## Mo(110) (clean surface), ordered monolayer of the phosphonic acid C12H27O3P (R-PO(OH)2 → RPO3* + H2, R = dodecyl), Γ = 4.09 molecules nm⁻², 2/cell
rev-vdW-DF2 results
remark: this kind of calculation missed its lab check; such tilts were far too large
mean tilt of the tails from the surface normal: 44.5 degrees

## hexagonal Ru (P63/mmc), carbon interstitial at a coherent twin boundary (CTB) lying on (10-11)
PBEsol on r2SCAN geometries results
remark: not checked against measurements
segregation energy (on the lowest site in the fault, negative if bound): -0.420 eV